Computed values

[r2SCAN+rVV10] cesium gold iodide Cs₃Au₂I in Cmmm, #65: theoretical band gap = 2.1 eV
[r²SCAN] Zr-Pb-Sn compound Zr₅Pb₃Sn in P6₃/mcm, #193: theoretical band gap = 0.0 eV
[r²SCAN] potassium titanium telluride K₆TiTe₄ in Pmn2₁, #31: theoretical band gap = 0.7 eV
[HSE06] GeLi₄O₄ in Cmcm, #63: theoretical band gap = 6.2 eV
[r²SCAN] Sc-Os-Tl-Ga compound Sc₄Os₂TlGa in I4/mmm, #139: theoretical band gap = 0.0 eV
[r2SCAN+rVV10] Ga2HfS4 in P-3m1: theoretical band gap = 0.8 eV
[r2SCAN+rVV10] lithium zirconium phosphide Li₂ZrP₂ in P3̄m1, #164: theoretical band gap = 0.0 eV
[PBE] Ta-Os compound TaOs in Pmma, #51: theoretical band gap = 0.0 eV; vs measured: TaOs (phase not stated): band gap = 0 eV (a metal, no gap)